Computed values

The reaction Si-O + H2O → Si-OH + H-O of one molecule with one Si-O bond in amorphous Zn2SiO4 (at one 1.62 Å bond picked as typical, with the attacked Si bonded to 4 O, and the leaving O to 1 Si and 2 Zn at angles of 120° and 141° to the bond) was studied in rev-vdW-DF2 on r²SCAN+rVV10 geometries (remark: not checked against measurements; a learned potential made the glass; other bonds change too; the search is unsure in glasses with a metal), where its energy of the unreacted molecule adjacent to the bond vs. the isolated molecule and guest-free glass equals 0.45 eV.

Within ωB97M-V//r²SCAN+rVV10, the reaction Al(PMe3)2* + 3 F* → Al vacancy + AlF3(PMe3)2(g) at a top Al atom (originally bonded to 4 F and 2 O) on amorphous-state AlOF (reconstructed surface, 1.39 nm² cell) (remark: not checked against measurements; a state may be metastable; one site of one small amorphous model) is found to have an energy required for desorption of the etch product of 3.97 eV.